Simulation summary

| Compound | Symmetry | Case | Functional | Minimum Nb–As interatomic distance in charge state +1 [Å] | off-centre displacement of the Nb atom at charge +1 [Å] | Minimum Nb–As interatomic distance in charge state 0 [Å] | off-centre displacement of the Nb atom at charge 0 [Å] |
|---|---|---|---|---|---|---|---|
| Ga7AlAs8 (gallium aluminum arsenide) | F-43m | point defect Nb_Al, an ordered alloy | DFT-HSE06 | 2.50 | 0.07 | 2.52 | 0.03 |